First-principles data

1. trigonal Nb2CSe2 [P-3m1], atomically thin sheet, 1 layer: vdW-DF-C09 density of states N(E) averaged over approximately E_F ± 0.2 eV 0.189 states/eV per atom
2. Sr2Ir, thin (110)-oriented layer, about 8 Å thick, with Pt for the outermost Ir: PBEsol (remark: doubtful) density of states N(E) averaged over approximately E_F ± 0.2 eV 0.580 states/eV per atom
3. tetragonal MoPd7 (100) [I4/mmm], 5.8 Å film: HSE06 density of states N(E) averaged over approximately E_F ± 0.2 eV 0.575 states/eV per atom
4. Ta4Pd [Fmmm]: r2SCAN-L density of states N(E) averaged over approximately E_F ± 0.2 eV 1.021 states/eV per atom
5. orthorhombic LaFeSi2 (001) [Cmcm], 10.0 Å film: rVV10 density of states N(E) averaged over approximately E_F ± 0.2 eV 0.724 states/eV per atom, spin polarisation of the electronic states near the Fermi level -26.28 %, largest atomic spin magnetic moment 1.639 μ_B
6. LaSb [P4/mmm], (110) surface, 17.5 Å film: optB86b-vdW (remark: doubtful) density of states N(E) averaged over approximately E_F ± 0.2 eV 0.484 states/eV per atom
7. orthorhombic Cu3AsTe4 (010) [Pmn2_1], 14.3 Å film: PBEsol density of states N(E) averaged over approximately E_F ± 0.2 eV 0.500 states/eV per atom
8. Rb2NbCl6 [Fm-3m]: PBEsol density of states N(E) averaged over approximately E_F ± 0.2 eV 1.067 states/eV per atom
9. tetragonal MnPdP (100) [P4/nmm], 7.3 Å film: HSE12s (remark: doubtful) density of states N(E) averaged over approximately E_F ± 0.2 eV 0.248 states/eV per atom
10. trigonal CoAuCu4Sn6 (10-10) [P-3m1], 10.6 Å film: HISS (remark: doubtful) density of states N(E) averaged over approximately E_F ± 0.2 eV 0.389 states/eV per atom
11. tetragonal Hf5Te4 (110) [I4/m], 15.0 Å film: HSE03 density of states N(E) averaged over approximately E_F ± 0.2 eV 0.454 states/eV per atom
12. orthorhombic ZrNb2C2 (100) [Immm], 9.7 Å film: HSE06 density of states N(E) averaged over approximately E_F ± 0.2 eV 0.310 states/eV per atom
13. trigonal Mg6Pt2Ag (10-10) [P-3m1], 11.9 Å film: PBEsol density of states N(E) averaged over approximately E_F ± 0.2 eV 0.363 states/eV per atom
14. tetragonal Pd4Ag3 (101) [I4/mmm], 8.3 Å film: HSE06 density of states N(E) averaged over approximately E_F ± 0.2 eV 0.403 states/eV per atom
15. hexagonal NbAu2 (10-10) [P6/mmm], 12.0 Å film: TASK density of states N(E) averaged over approximately E_F ± 0.2 eV 0.727 states/eV per atom
16. tetragonal Y5Ru4Ni [P4/mmm]: optB86b-vdW density of states N(E) averaged over approximately E_F ± 0.2 eV 0.583 states/eV per atom
17. tetragonal LaCu2P2 (100) [I4/mmm], 11.6 Å film: HISS density of states N(E) averaged over approximately E_F ± 0.2 eV 0.186 states/eV per atom
18. La3Pt2Cu4, thin (001)-oriented layer, about 8 Å thick ({10-11} on the underlying hexagonal axes), with Ag for the outermost Cu: vdW-DF density of states N(E) averaged over approximately E_F ± 0.2 eV 0.617 states/eV per atom
19. tetragonal Au5AgZn4 (110) [P4/mmm], 6.4 Å film: PBEsol density of states N(E) averaged over approximately E_F ± 0.2 eV 0.306 states/eV per atom
20. rhombohedral Ge3Si6C (11-20) [R3m], 7.5 Å film: PBEsol (remark: doubtful: the cells may differ in a second way, such as a distortion that only some of them made, so their differences needn't come from the stated change) density of states N(E) averaged over approximately E_F ± 0.2 eV 0.245 states/eV per atom
21. tetragonal Ni5CuAl4 (101) [P4/mmm], 11.3 Å film: optPBE-vdW density of states N(E) averaged over approximately E_F ± 0.2 eV 0.522 states/eV per atom
22. tetragonal CoPt4Ni4 (100) [I4/mmm], 7.9 Å film: HSE06 density of states N(E) averaged over approximately E_F ± 0.2 eV 0.292 states/eV per atom, spin polarisation of the electronic states near the Fermi level -22.12 %, largest atomic spin magnetic moment 2.435 μ_B
23. TaIr2, thin (010)-oriented layer, about 12 Å thick, with Co for the outermost Ir: PBEsol density of states N(E) averaged over approximately E_F ± 0.2 eV 0.797 states/eV per atom, spin polarisation of the electronic states near the Fermi level -21.44 %, largest atomic spin magnetic moment 0.630 μ_B
24. tetragonal Ba2Cd (110) [I4/mmm], 17.8 Å film: HISS density of states N(E) averaged over approximately E_F ± 0.2 eV 0.917 states/eV per atom
25. tetragonal Fe4Co3 [I4/mmm]: PBEsol density of states N(E) averaged over approximately E_F ± 0.2 eV 0.743 states/eV per atom, spin polarisation of the electronic states near the Fermi level -58.52 %, VRH shear modulus G 99.54 GPa, Hill Young's modulus E_H 258.8 GPa, stiffness matrix element C11 294.8 GPa, stiffness matrix element C12 181.7 GPa
26. hexagonal TiNiSi (10-10) [P-62m], 20.9 Å film: HSE06 density of states N(E) averaged over approximately E_F ± 0.2 eV 0.359 states/eV per atom
27. tetragonal Hf4CuP (101) [P4/mcc], 8.1 Å film: BEEF-vdW density of states N(E) averaged over approximately E_F ± 0.2 eV 0.936 states/eV per atom
28. tetragonal Mg4ZnIn5 (101) [P4/mmm], 6.3 Å film: HISS (remark: doubtful) density of states N(E) averaged over approximately E_F ± 0.2 eV 0.296 states/eV per atom
29. rhombohedral Sc4IrCoNi2 [R-3m]: GAM density of states N(E) averaged over approximately E_F ± 0.2 eV 0.637 states/eV per atom
30. IrCo [I41/amd]: HISS density of states N(E) averaged over approximately E_F ± 0.2 eV 0.341 states/eV per atom, spin polarisation of the electronic states near the Fermi level 36.81 %, largest atomic spin magnetic moment 2.179 μ_B
31. WMoGe2, (11-20) film, about 10 Å thick: HSE06 density of states N(E) averaged over approximately E_F ± 0.2 eV 0.373 states/eV per atom
32. trigonal CoNi3Cu2 (11-20) [P3m1], 7.4 Å film: r2SCAN density of states N(E) averaged over approximately E_F ± 0.2 eV 0.741 states/eV per atom, spin polarisation of the electronic states near the Fermi level -57.94 %, largest atomic spin magnetic moment 2.102 μ_B